Simulation summary

| Compound | Space group | System | Theory | Remark | Result |
|---|---|---|---|---|---|
| AlN | P63mc | Sn on Al's site at the inversion domain boundary of the type IDB* on (10-10), charge +1 | DFT (r2SCAN) | not checked against measurements | segregation energy (on the site nearest the fault plane, negative if bound) 0.157 eV; segregation energy (on the lowest site near the fault, negative if bound) -0.016 eV |
| I-loss channel forming IrI₃⁻ in DEA to gaseous IrI₄ | - | - | PBE0-D3(BJ)//ωB97X-D3(BJ) | not checked against measurements; a ground state's spin is unsure | thermochemical threshold energy at 0 K -1.50 eV |
| adsorbate-free Ru (0001) facet | - | surface Ru atom (bonded to H and 9 Ru; level with the adsorbate-free surface's top heavy atom) beside the adsorbed product of the step SiMe3(NMe2) → SiMe3* + NMe2*, adsorbate coverage of 0.99 per nm² | r²SCAN+rVV10 | the product may have lower forms | bond length Ru-H 2.06 Å; shortest bond length Ru-Ru 2.54 Å; longest bond length Ru-Ru 2.72 Å |
| gas-phase reaction Si(OiPr)4 + NH3 → Si(NH2)(OiPr)3 + iPrOH | - | - | PBE0-D3(BJ) | not checked against measurements; the barrier from the reactants' complex may be much higher | activation enthalpy at 298 K (one step, from separated reactants) 113.3 kJ/mol; activation entropy at 298 K and 1 bar (one step, from separated reactants) -168 J/(mol K) |